Computed values

At the r2SCAN+rVV10 level, one H2 molecule on free-standing graphene with a divacancy whose 4 rim atoms each carry one H (remark: r2SCAN+rVV10 missed its lab check on the few such cases measured; one such state, which may not be the lowest) shows an energy of the dissociatively chemisorbed state relative to the isolated molecule and sheet of 0.19 eV.